Simulation summary

formula & symmetry & functional & result \\
\hline
RbSbSiS$_{4}$ & No. 11 & HSE06 & calculated smallest direct band-gap energy E$_{g}$,dir 2.69 eV; calculated band gap with SOC 2.51 eV; calculated SOC-corrected minimum direct gap 2.66 eV \\
Sr$_{4}$Au$_{5}$Ge$_{3}$ & No. 8 & r2SCAN & mean Sr Bader volume 18.5 Å3; mean Au Bader volume 28.4 Å3; mean Ge Bader volume 23.5 Å3 \\
TlIn$_{3}$S$_{5}$ & No. 12 & r2SCAN & electron density-of-states effective mass 1.2 m₀; effective density of states in the conduction band at 300 K 3.1e+19 cm^-3; energy separation to the next conduction band 0.37 eV; hole effective mass 1.5 m₀; effective hole mass for density of states calculations 3.5 m₀; effective density of states for holes at T = 300 K 1.6e+20 cm^-3 \\
Ba8PtAs2 & C2/m & r2SCAN & mean Ba Bader volume 48.3 Å3; mean Pt Bader volume 49.1 Å3; mean As Bader volume 49.7 Å3 \\